{"compound": "GaAgCa₂", "space_group": "Amm2", "system": "(001) facet", "method": "RPBE", "ΔE_N (RPBE) [eV]": -0.72}
{"compound": "Na₂Ge₄O₉", "space_group": "C2", "method": "HSE06", "calculated E_gap [eV]": 4.73}
{"compound": "Al₃GaSb₄ with a thickness of 0.65 µm and a doping concentration of 1 × 10¹⁵ cm⁻³", "method": "PBE bands matched to HSE06, with golden-rule ionisation and PBE phonon scattering in an energy-diffusion equation", "electric field F at α_h = 10⁴ cm⁻¹ [MV/cm]": 0.280}
{"compound": "LaCaH₅", "space_group": "P4/mmm", "system": "element: H, temperature: 600, vacancies: 2", "method": "PET-MAD, by classical dynamics", "log₁₀ D*(H) (value or upper bound, 600 K, 2% H vacancies, uMLIP MD) [cm²/s]": -5.60, "base-10 logarithm of the hydrogen ion conductivity (or its upper limit) at 600 K with 2% vacancies on the hydrogen sublattice from molecular dynamics using a universal machine-learning potential [S/cm]": -0.17, "H diffusion activation energy E_a (2% of H sites vacant, MD with a universal MLIP) [eV]": 0.36}